{"formula": "Si:Sn (Fd-3m, 3.12 at.% substitutional, N_Sn = 1.5×10²¹ cm⁻³)", "case": "periodically doped with neutral impurities, r2SCAN cell parameters from before doping, excluding SOC", "xc": "TASK on r2SCAN geometries", "remark": "the same calculation in HSE06 missed its lab check", "calculated ΔEg on doping (host-like band edges) [eV]": -0.071}
{"formula": "F-43m phase of InP with Si-for-P substitution at 6.25% of the P positions (doping level 1.2×10²¹ cm⁻³)", "case": "ordered neutral dopants, r2SCAN+rVV10 lattice parameters of the pristine host, spin-orbit coupling neglected", "xc": "HSE06 on r2SCAN geometries", "remark": "this method missed its lab check", "calculated ΔEg on doping (host-like band edges) [eV]": -0.091}